Simulation summary

Al0.625Ga0.375As0.3125P0.6875/In0.0625Al0.9375As0.1875P0.8125 heterojunction (substrate: GaAs(001)) by HSE06 with spin–orbit coupling → electron barrier from the first layer into the second -0.181 eV, hole barrier from the first layer into the second 0.236 eV, computed first layer's gap 1.848 eV, computed second layer's gap 1.903 eV
Hg0.0625Mg0.9375Se/CdS0.9375Se0.0625 on InP(001) by HSE06 with spin–orbit coupling → electron barrier from the first layer into the second -0.983 eV, hole barrier from the first layer into the second -0.114 eV, computed first layer's gap 3.130 eV, computed second layer's gap 2.033 eV